DFT results

monoclinic WO3 (space group #14) by LAK => computed minimum vertical gap between the valence and conduction bands 2.39 eV; vs lab value: smallest direct gap = 3.5 eV (direct optical gap, photoelectrochemical)
Ba3Bi2TeO9 (space group P-3c1), on the r2SCAN structure by TASK => computed minimum vertical gap between the valence and conduction bands 3.30 eV